Simulation summary

vdW-DF2 run on SiH3(NiPr2) adsorbate on the unpassivated Ta-terminated θ-TaN(0001) surface, coverage 1.12 per nm², intact (remark: the surface is metastable, as it has a lower form; at best metastable, as a reacted form is lower in r2SCAN+rVV10) finished: shortest interfacial Si-Ta bond, adsorbate Si to substrate Ta = 2.65 Å
rev-vdW-DF2 run on SiH2Cl2 on an otherwise clean Ta(110) surface, coverage 0.81 per nm², reacted: split into SiH (on Ta), H (on Ta) and 2 × Cl (on Ta), 1 Si-H and 2 Si-Cl bonds opened finished: shortest interfacial Si-Ta bond, adsorbate Si to substrate Ta = 2.52 Å